r2SCAN+D3(BJ) run on Ga₃AlPAs₃ (Pmm2), Sn-for-Ga substitution (SnGa) (next to 3 As and 1 P), 1 out of 12 finished: substitution energy E_sub = 1.9 eV
r2SCAN run on Mg₆ZrS₈ (I4/mmm), Sb-for-S substitution (SbS) (6-fold site), 1 out of 16 finished: substitution energy E_sub = 4.7 eV
OFR2 run on In₂Ga₆P₇As (R3m), Hg-for-Ga substitution (HgGa) (site 6 of 6), 1 out of 18 (remark: doubtful: it includes the strain energy of another functional's geometry) finished: substitution energy E_sub = 1.8 eV
LDA run on Hg₄SiSe₆ (Cc), Al-for-Si substitution (AlSi), 1 out of 4 (remark: doubtful: it includes the strain energy of another functional's geometry) finished: substitution energy E_sub = -0.1 eV
MS-PBEl run on L12 NbRu3 (Pm-3m), Zr substituting for Ru, 1 in 24 (remark: doubtful: it includes the strain energy of another functional's geometry) finished: substitution energy E_sub = 0.3 eV
r2SCAN run on InGa₅As₃Sb₃ (P1), Zn-for-Ga substitution (ZnGa) (site 4 of 5), 1 out of 20 (remark: doubtful) finished: substitution energy E_sub = 0.5 eV
PBEsol run on Ti₂VAu (P4/mmm), Ni-for-Au substitution (Ni_{Au}), 1 out of 8 finished: substitution energy E_sub = 0.5 eV
r2SCAN+rVV10+SOC run on Mo₅Ge₃C (P6₃/mcm), Pb-for-Mo substitution (PbMo) (8-fold site), 1 out of 20 (remark: doubtful: it includes the strain energy of another functional's geometry) finished: substitution energy E_sub = 4.0 eV
MACE-MPA-0 (machine-learned potential) run on Ta₂AlC MAX phase (P6₃/mmc), Hg-for-Al substitution (HgAl), 1 out of 8 finished: substitution energy E_sub = 1.4 eV
r2SCAN+rVV10 run on Ca₂NiZn₇ (C222), Ag-for-Zn substitution (AgZn) (site 2 of 5), 1 out of 21 (remark: doubtful) finished: substitution energy E_sub = 0.2 eV
r2SCAN run on chalcopyrite CuBS₂, Fe-for-Cu substitution (FeCu), 1 out of 8 finished: substitution energy E_sub = 0.7 eV
BEEF-vdW run on B1 BaO, Si-for-O substitution (SiO), 1 out of 27 (remark: doubtful: it includes the strain energy of another functional's geometry) finished: substitution energy E_sub = 8.2 eV
r2SCAN+D3(BJ) run on Mg₂Al₂Se₅ (P3̄m1), Sn-for-Al substitution (SnAl), 1 out of 8 finished: substitution energy E_sub = 2.4 eV
SOGGA11 run on Eu₂OI₂ (Ibam), P-for-O substitution (PO), 1 out of 6 (remark: doubtful: it includes the strain energy of another functional's geometry) finished: substitution energy E_sub = 2.8 eV
PBEsol run on Ba₂PdCuN (P4/mmm), C-for-N substitution (CN), 1 out of 6 finished: substitution energy E_sub = 2.3 eV
PBEsol run on AuCu₄Zn₄ (I4/mmm), Hg-for-Zn substitution (HgZn), 1 out of 12 finished: substitution energy E_sub = 0.7 eV
PET-OMat-S (machine-learned potential) run on WMo₂Se₂Te₄ (P6̄m2), As-for-Te substitution (AsTe) (site 2 of 2), 1 out of 16 (remark: doubtful: it includes the strain energy of another functional's geometry) finished: substitution energy E_sub = 0.5 eV
PBEsol run on YAP (YAlO₃), Ta-for-Y substitution (TaY), 1 out of 8 finished: substitution energy E_sub = 6.8 eV
PBEsol run on In₂GaAlAs₄ (P3m1), Mg-for-In substitution (MgIn) (site 1 of 2), 1 out of 8 finished: substitution energy E_sub = -0.1 eV
PBEsol run on As₂Se₃ (C2/m), C-for-As substitution (CAs) (3-fold site), 1 out of 12 (remark: doubtful: it includes the strain energy of another functional's geometry) finished: substitution energy E_sub = 3.4 eV
r2SCAN run on TiPd₄Al₃ (R3̄m), Sn-for-Al substitution (SnAl) (site 1 of 2), 1 out of 12 finished: substitution energy E_sub = 1.4 eV
PBEsol run on Ti4Cu3Al (P4mm), Nb substituting for Ti (site 2 of 4), 1 in 16 finished: substitution energy E_sub = 0.5 eV
LDA run on Y₂MnSe₄ (I4₁/amd), Ga-for-Mn substitution (GaMn), 1 out of 4 (remark: doubtful: it includes the strain energy of another functional's geometry) finished: substitution energy E_sub = -0.2 eV
HSE06+D3(BJ) run on TiSe2O6 (R3), Bi substituting for Ti, 1 in 4 (remark: doubtful: it includes the strain energy of another functional's geometry) finished: substitution energy E_sub = 6.9 eV
r2SCAN+rVV10 run on ZrS2I2, As substituting for S (site 2 of 2) in a sheet, 1 in 12 finished: substitution energy E_sub = 1.6 eV
r2SCAN+D3(BJ) run on Mg2TiO4 (Pbam), V substituting for Ti, 1 in 4 finished: substitution energy E_sub = 2.3 eV
r2SCAN run on A15 Ta₃Au, Pt-for-Ta substitution (PtTa), 1 out of 24 finished: substitution energy E_sub = -0.9 eV
HSE06+D3(BJ) run on HfPt₂S₃Se₃ (P3m1), Sb-for-Se substitution (SbSe) (site 2 of 3), 1 out of 12 (remark: doubtful: it includes the strain energy of another functional's geometry) finished: substitution energy E_sub = 2.6 eV
SevenNet-0 (machine-learned potential) run on KGeTaS₅ (P1̄), Zr-for-Ta substitution (ZrTa), 1 out of 6 finished: substitution energy E_sub = -1.0 eV
PET-OMat-S (machine-learned potential) run on La₂Pt₄Ga₃Si (C222), Hg-for-Ga substitution (HgGa) (5-fold site), 1 out of 9 finished: substitution energy E_sub = 1.4 eV
r2SCAN run on ZrS (P4/nmm), W-for-Zr substitution (WZr), 1 out of 16 finished: substitution energy E_sub = 3.5 eV
HSE06 run on PbTe2 (I4/mcm), Br substituting for Te, 1 in 16 (remark: doubtful: it includes the strain energy of another functional's geometry) finished: substitution energy E_sub = -0.2 eV